Computed values

Calculations on a BaCuAgBiSb(112) slab [P4/nmm, #129] (slab: large) with RPBE (remark: relaxed again to a volume 8% larger than its try's) yield a S adsorption energy (RPBE) of -0.87 eV. With RPBE, we obtain for a Hf₃Tc₂Ni(110) slab [P4/mmm, #123] (slab: large) a S adsorption energy (RPBE) of -2.88 eV. Calculations on a LiPdIn₂(110) slab [Fm3̄m, #225] with RPBE yield a S adsorption energy (RPBE) of -1.37 eV. Calculations on Pd₅TlAs [P4/mmm, #123] with RPBE yield a S adsorption energy (RPBE) of -0.782 eV and a RPBE adsorption energy difference E_ads(H) − E_ads(S) of 0.32 eV.